[DFT-r2SCAN] FeRuTi2 (space group P4/mmm, No. 123): mean Fermi velocity = 4.450 10⁵ m/s
[DFT-PBEsol] B2 W0.5Mo0.5 (remark: doubtful): mean Fermi velocity = 5.948 10⁵ m/s